DFT results

The (001) surface plane of CaNi$_4$Si$_6$ (calcium nickel silicide) (I$\bar{4}$2m, No. 121) (8.4 Å slab) was studied in r2SCAN+rVV10 (remark: doubtful), where its density of electronic states g(E) within roughly 0.2 eV on either side of the Fermi level equals 0.398 states/eV per atom.
Within hybrid DFT (HSE06), a neutral Pt vacancy in Pt2Pd7 (P-62m) (27-atom cell) is found to have a density of electronic states g(E) within roughly 0.4 eV on either side of the Fermi level of 1.080 states/eV per atom.
Within DFT (r2SCAN), the Ti-Pt-Ni compound Ti$_2$PtNi$_2$ (P4/mbm, No. 127) is found to have a volume per atom of 13.4 Å³ per atom.
Within hybrid DFT (HSE06), the (10$\bar{1}$0) surface plane of Sc-Ti-Zn compound ScTi$_2$Zn$_6$ (P6/mmm, No. 191) (12.7 Å slab) is found to have a calculated E$_g$ of 0.00 eV.
Cs4KNaAs2 (P-6m2) was studied in MS1, where its calculated E$_g$ equals 0.49 eV.
Cd substituting for Pd in Y3Ir2Pd (C2/m) (1 in 4) was studied in hybrid DFT (HSE06), where its density of electronic states g(E) within roughly 0.4 eV on either side of the Fermi level equals 0.374 states/eV per atom.
Within DFT (r2SCAN), La$_4$BiTe$_7$ (lanthanum bismuth telluride) (P$\bar{4}$m2, No. 115) (remark: doubtful) is found to have a density of electronic states g(E) within roughly 0.4 eV on either side of the Fermi level of 0.182 states/eV per atom.
Within hybrid DFT (HSE06), Tl substituting for In in In2CuMnS4 (I-42m) (1 in 8) is found to have a maximum local spin moment of 4.431 μB.
The (11$\bar{2}$0) surface plane of IrNiSi$_4$ (iridium nickel silicide) (R$\bar{3}$m, No. 166) (5.9 Å slab) was studied in DFT (r2SCAN), where its workfunction equals 4.93 eV.
A sheet of Ga2TeSe was studied in hybrid DFT (HSE06), where its ionisation energy equals 5.95 eV.
Within DFT (r2SCAN), the Ca-Pd-Au compound CaPd$_2$Au$_4$ (I4/mmm, No. 139) is found to have a volume per atom of 18.5 Å³ per atom.
Within rVV10, a sheet of Bi2O2BrI (P4mm) (1 layer) (remark: doubtful) is found to have an electron affinity χ of 5.22 eV.
Within rMS-RPBEl, Hf incorporated on the Zr sublattice (Hf$_\text{Zr}$) (site 2 of 2) in Zr$_3$V$_2$C$_5$ (zirconium vanadium carbide) (R$\bar{3}$m, No. 166) (sublattice concentration 1/12) (remark: doubtful: it includes the strain energy of another functional's geometry) is found to have a substitutional energy of -0.30 eV.
the Mo-Mn-Al compound MoMn$_2$Al (Fm$\bar{3}$m, No. 225) was studied in DFT (r2SCAN) (remark: doubtful), where its volume per atom equals 14.5 Å³ per atom.
The (100) surface plane of LaIr$_2$GeSi (I4mm, No. 107) (12.4 Å slab) was studied in hybrid DFT (HSE06), where its density of electronic states g(E) within roughly 0.2 eV on either side of the Fermi level equals 0.259 states/eV per atom.
Within MS1, P incorporated on the O sublattice (P$_\text{O}$) (3-fold site) in RbH$_3$O$_2$ (Cc, No. 9) (sublattice concentration 1/12) (remark: doubtful: it includes the strain energy of another functional's geometry) is found to have a substitutional energy of 4.66 eV.
La2PAs (R-3m) was studied in DFT (PBEsol), where its ΔH$_f$ equals -1.55 eV atom⁻¹.
Within optB86b-vdW, the (110) surface of HfZrBi (I4mm) (10.6 Å film) (remark: doubtful: it includes the strain energy of another functional's geometry) is found to have a surface energy σ of 1.42 J m⁻².
Within DFT (r2SCAN), a neutral vacancy on the C sublattice (V$_\text{C}$) (next to 6 Nb) in TiNbCSn (P$\bar{3}$m1, No. 164) (32-atom supercell) is found to have an avg. 1NN radial relaxation around the defect (+ outward, − inward) of -0.021 angstrom and a max. displacement of host atoms of 0.034 angstrom.
Within MS2, N incorporated on the O sublattice (N$_\text{O}$) (next to 1 H and 1 S) in kieserite-type H$_2$CoSO$_5$ (10% N-doped) is found to have a total spin magnetic moment of the cell of 7 μB and a maximum local spin moment of 2.931 μB.
Within hybrid DFT (HSE06), Zr2TiPd3GeSi2 (Imm2) (remark: doubtful: it includes the strain energy of another functional's geometry) is found to have a mixing energy relative to Ti$_3$Pd$_3$GeSi$_2$ and Zr$_3$Pd$_3$GeSi$_2$ in the Imm2 structure of 9.585 meV/atom.
Within hybrid DFT (HSE06), a neutral Ru-on-La antisite in La2RuPd (Fm-3m) (32-atom cell) is found to have a density of electronic states g(E) within roughly 0.4 eV on either side of the Fermi level of 0.497 states/eV per atom.
A (110)-oriented film of Ru$_2$Co$_2$NiSi$_{10}$ (ruthenium cobalt nickel silicide) (~9 Å thick, indexed on the ordered crystal's axes, outermost Co replaced by V) was studied in DFT (r2SCAN) (remark: doubtful), where its workfunction equals 4.09 eV.
the Y-Ni-Zn compound YNiZn$_4$ (P$\bar{6}$m2, No. 187) was studied in DFT (r2SCAN), where its density of electronic states g(E) within roughly 0.4 eV on either side of the Fermi level equals 0.512 states/eV per atom.